Calculated properties

| Formula | Symmetry | Theory | Remark | Result |
|---|---|---|---|---|
| ZnAl$_{2}$TiO$_{6}$ | R3, rhombohedral | LDA+U | doubtful | electron band mass 3.10 m0 |
| InGeTe$_{3}$ | P$\bar{3}$1m, trigonal | r2SCAN+D3(BJ) | - | electron band mass 0.16 m0 |
| ordered AlP$_{0.4}$As$_{0.4}$Sb$_{0.2}$ | I$\bar{4}$m2, tetragonal | B3LYP | - | theoretical electronic band gap 2.22 eV |
| Pd$_{5}$Ge$_{7}$ | I4mm, tetragonal | GGA-PBEsol | - | electronic density of states near the Fermi level (within about 0.4 eV) 0.388 states/eV per atom; isotropic shear modulus μ (Hill approximation) 34.58 GPa; Young's modulus (Voigt–Reuss–Hill average) 95.02 GPa; C$_{11}$ 181.0 GPa; C$_{12}$ 105.1 GPa; C$_{13}$ 97.82 GPa |
| V$_{4}$MoC$_{4}$ | I4/m, tetragonal | r²SCAN | - | lowest optical phonon frequency at Γ (imaginary shown as negative) 128.1 cm-1 |
| CsTlIn$_{2}$Cl$_{4}$ | P2/m, monoclinic | PET-OMat-S (machine-learned potential) | - | V/N 36.6 A^3/atom |
| Zn8S3SeTe4 | P3m1 | LC-ωPBE | - | theoretical minimum direct energy gap 5.960 eV |
| Rb$_{2}$KZrOF$_{5}$ | I4mm, tetragonal | r²SCAN | - | lowest optical phonon frequency at Γ (imaginary shown as negative) -70.66 cm-1; direction-averaged optical dielectric constant 2.164; directionally averaged long-wavelength refractive index 1.471; birefringence (n$_{e}$ − n$_{o}$) 0.047 |